{"compound": "Ca-Au-Ga compound Ca₄AuGa", "space_group": "C2/c, #15", "method": "r2SCAN", "width of hyperbolic range [eV]": 0.00, "mean interband ε2 from 800 to 2500 nm": 34}
{"compound": "Ca-Ir-Zn compound Ca₂IrZn₆", "space_group": "P3̄m1, #164", "method": "r2SCAN", "width of hyperbolic range [eV]": 0.00, "mean interband ε2 from 800 to 2500 nm": 49}
{"compound": "Sr3Pd7Pt2", "space_group": "R-3m", "method": "r2SCAN", "width of hyperbolic range [eV]": 0.00, "mean interband ε2 from 800 to 2500 nm": 38}
{"compound": "Hf3Cu2Zn4", "space_group": "C2/m", "method": "r2SCAN", "width of hyperbolic range [eV]": 0.00, "mean interband ε2 from 800 to 2500 nm": 21}
{"compound": "Li-Ca-Rh compound LiCa₂Rh₃", "space_group": "R3̄m, #166", "method": "r2SCAN", "width of hyperbolic range [eV]": 0.10, "mean interband ε2 from 800 to 2500 nm": 31}
{"compound": "ZrCu7In5", "space_group": "Imm2", "method": "r2SCAN", "width of hyperbolic range [eV]": 0.00, "mean interband ε2 from 800 to 2500 nm": 47}
{"compound": "MgZn6Ga6", "space_group": "P6/mmm", "method": "r2SCAN", "width of hyperbolic range [eV]": 0.00, "mean interband ε2 from 800 to 2500 nm": 117}
{"compound": "Ba₂AuZnN (barium gold zinc nitride)", "space_group": "P2₁/m, #11", "method": "r2SCAN+rVV10", "width of hyperbolic range [eV]": 0.00, "mean interband ε2 from 800 to 2500 nm": 13}
{"compound": "Ba-Ag-Zn compound BaAg₂Zn₅", "space_group": "Immm, #71", "method": "r2SCAN", "width of hyperbolic range [eV]": 0.00, "mean interband ε2 from 800 to 2500 nm": 50}
{"compound": "Y₈C₃Se₄S", "space_group": "R3̄m, #166", "method": "r2SCAN", "width of hyperbolic range [eV]": 0.06, "mean interband ε2 from 800 to 2500 nm": 2.7}
{"compound": "CaNi₉Si₂ (calcium nickel silicide)", "space_group": "I4₁/amd, #141", "method": "r2SCAN", "width of hyperbolic range [eV]": 0.00, "mean interband ε2 from 800 to 2500 nm": 48}
{"compound": "Mg-Zr-Ir compound Mg₅ZrIr₆", "space_group": "Cmmm, #65", "method": "r2SCAN", "width of hyperbolic range [eV]": 0.00, "mean interband ε2 from 800 to 2500 nm": 16}
{"compound": "LaNi2GaSi", "space_group": "P4/nmm", "method": "r2SCAN", "width of hyperbolic range [eV]": 0.00, "mean interband ε2 from 800 to 2500 nm": 30}
{"compound": "In-Sn-Bi compound In₁₅SnBi₄", "space_group": "P4/mmm, #123", "method": "r2SCAN+rVV10", "width of hyperbolic range [eV]": 0.00, "mean interband ε2 from 800 to 2500 nm": 68}
{"compound": "Ca-Ni-Sn compound CaNi₃Sn₂", "space_group": "P6₃/mmc, #194", "method": "r2SCAN", "width of hyperbolic range [eV]": 0.00, "mean interband ε2 from 800 to 2500 nm": 19}
{"compound": "Pd₈GeBi₂", "space_group": "Immm, #71", "method": "r2SCAN", "width of hyperbolic range [eV]": 0.00, "mean interband ε2 from 800 to 2500 nm": 36}
{"compound": "CaLaSe₂ (calcium lanthanum selenide)", "space_group": "I4₁/amd, #141", "method": "r2SCAN+rVV10", "width of hyperbolic range [eV]": 0.00, "mean interband ε2 from 800 to 2500 nm": 4.6}
{"compound": "Sc-Pt-Au compound Sc₄PtAu₃", "space_group": "Pmmm, #47", "method": "r2SCAN", "width of hyperbolic range [eV]": 0.00, "mean interband ε2 from 800 to 2500 nm": 15}
{"compound": "Sr-Pd-Bi compound Sr₂PdBi₃", "space_group": "Pmm2, #25", "method": "r2SCAN+rVV10", "width of hyperbolic range [eV]": 0.38, "mean interband ε2 from 800 to 2500 nm": 21}
{"compound": "Ca3Ga2", "space_group": "Immm", "method": "r2SCAN", "width of hyperbolic range [eV]": 0.19, "mean interband ε2 from 800 to 2500 nm": 22}
{"compound": "Ca₂Ru₂Rh₃B₄ (calcium ruthenium rhodium boride)", "space_group": "Fmmm, #69", "method": "r2SCAN", "width of hyperbolic range [eV]": 0.00, "mean interband ε2 from 800 to 2500 nm": 27}
{"compound": "LaPd₄Ge (lanthanum palladium germanide)", "space_group": "Cmmm, #65", "method": "r2SCAN", "width of hyperbolic range [eV]": 0.00, "mean interband ε2 from 800 to 2500 nm": 46}
{"compound": "Mg-Pd-Zn compound MgPd₄Zn₅", "space_group": "P4/mmm, #123", "method": "r2SCAN", "width of hyperbolic range [eV]": 0.00, "mean interband ε2 from 800 to 2500 nm": 38}
{"compound": "La-Rh-Cu compound La₂RhCu₃", "space_group": "Pmm2, #25", "method": "r2SCAN", "width of hyperbolic range [eV]": 0.00, "mean interband ε2 from 800 to 2500 nm": 37}
{"compound": "SrMgAu4Zn2", "space_group": "R-3m", "method": "r2SCAN", "width of hyperbolic range [eV]": 0.00, "mean interband ε2 from 800 to 2500 nm": 38}
{"compound": "Ca-In compound Ca₂In", "space_group": "P6₃/mmc, #194", "method": "r2SCAN", "width of hyperbolic range [eV]": 0.00, "mean interband ε2 from 800 to 2500 nm": 24}
{"compound": "NaAg₂Cl₄ (sodium silver chloride)", "space_group": "Imma, #74", "method": "r2SCAN+rVV10", "width of hyperbolic range [eV]": 0.18, "mean interband ε2 from 800 to 2500 nm": 4.1}
{"compound": "NiPt4Cu", "space_group": "P4/mmm", "method": "r2SCAN", "width of hyperbolic range [eV]": 0.00, "mean interband ε2 from 800 to 2500 nm": 56}
{"compound": "La-Mg-Ag compound La₂MgAg", "space_group": "P4/mmm, #123", "method": "r2SCAN", "width of hyperbolic range [eV]": 0.00, "mean interband ε2 from 800 to 2500 nm": 32}
{"compound": "HfNb5Mo6", "space_group": "Immm", "method": "r2SCAN", "width of hyperbolic range [eV]": 0.00, "mean interband ε2 from 800 to 2500 nm": 36}
{"compound": "Ag₄SnSb (silver tin antimonide)", "space_group": "P4mm, #99", "method": "r2SCAN", "width of hyperbolic range [eV]": 0.00, "mean interband ε2 from 800 to 2500 nm": 39}
{"compound": "Ca-Ni-Cu-Al compound Ca₃NiCu₂Al₆", "space_group": "R3̄m, #166", "method": "r2SCAN", "width of hyperbolic range [eV]": 0.00, "mean interband ε2 from 800 to 2500 nm": 35}